Calculated properties

Within HSE06 hybrid DFT, BaAg<sub>2</sub>TiSe<sub>3</sub>S [P1, #1] is found to have a computed E<sub>g</sub>^dir of 1.34 eV and a computed band gap in the presence of spin-orbit coupling of 1.33 eV.